Calculated properties

Pb4I7Br, sheet / GGA-PBEsol / E_vac − E_CBM 3.82 eV
Au₃In (100) (Pmmn, orthorhombic), 7.1 Å thick film / GGA-PBE / near-Fermi-level density of states (DOS, window half-width ≈ 0.2 eV) 0.429 states/eV per atom
ScBS₂O (Cc, monoclinic) / GGA-PBE / ΔEf -1.71 eV per atom
GaAlAs₂ (11-20) (R3m, rhombohedral), 10.0 Å thick film / HSE / ionization potential (IP) 5.56 eV
nickel disilicide (110) (Fm-3m, cubic), 3.8 Å thick film / r²SCAN / work function Φ 4.52 eV [experiment: NiSi2 (Fm-3m): work function 5.03 eV]
δ-hafnium nitride, N-site B, substituted fraction x = 1/16 / GGA-PBE / lattice constant a 4.565 Å / ⟨d⟩ from the doped site to its 6 NNs 2.276 Å / relative change in mean atomic volume 1.149 %
MgZnSiO₄ (Imma, orthorhombic), neutral vacant O site (next to 1 Mg, 2 Si and 1 Zn), 28-atom host supercell, chemical potentials taken from the elemental phases / GGA-PBEsol / energy of formation 5.71 eV
lithium fluoride (001), 5.9 Å thick film / HSE06+D3(BJ) / E_vac − E_CBM 0.87 eV [experiment: LiF (Fm-3m): electron affinity 1 eV (nanostructure, 15 nm nanocrystalline film on Si(001), not epitaxial, (e)]